crystal	symmetry	experiment	theory	electron effective mass [electron masses]
γ-copper monobromide	F-43m, no. 216	electron mass = 0.21 m_e (zinc blende)	GFN1-xTB (tight binding)	0.32